Simulation summary

Task: estimate the r²SCAN+rVV10 result for SnIBr (tin(II) bromide iodide) (space group Pnma).
Answer: formation energy from the elements -0.7 eV atom⁻¹

Q: What does r²SCAN+rVV10 give for AlHgCu₂S₄ (space group I4̄2m)?
A: The formation energy from the elements is -0.6 eV atom⁻¹.

Q: What does r²SCAN give for PdSc7W12O48 (space group P1)?
A: The formation energy from the elements is -2.6 eV atom⁻¹.

Q: What does r²SCAN give for Ga₂InHf₂ (space group P4/mbm)?
A: The formation energy from the elements is -0.4 eV atom⁻¹.

Q: What does r²SCAN+rVV10 give for Sc2InSe4 (space group C2/m)?
A: The formation energy from the elements is -1.5 eV atom⁻¹.

Task: estimate the r²SCAN+rVV10 result for Pd2Se3 (space group Pmmn).
Answer: formation energy from the elements -0.3 eV atom⁻¹

Q: What does r²SCAN give for TaTiCaNaO₆ (space group Pc)?
A: The formation energy from the elements is -3.2 eV atom⁻¹.

Q: What does r²SCAN give for MgRu2O6 (space group P42/mnm)?
A: The formation energy from the elements is -1.5 eV atom⁻¹.

Q: What does r²SCAN give for MgPd2Cu (space group I4/mmm)?
A: The formation energy from the elements is -0.5 eV atom⁻¹.

Task: estimate the r²SCAN result for Pt₂Ta (space group Cmcm).
Answer: formation energy from the elements -0.8 eV atom⁻¹

Task: estimate the r²SCAN+rVV10 result for antiperovskite TlY₃C (space group Pm3̄m).
Answer: formation energy from the elements -0.7 eV atom⁻¹

Q: What does rev-vdW-DF2 give for CaH (space group P4/nmm)?
A: The formation energy from the elements is -0.5 eV atom⁻¹.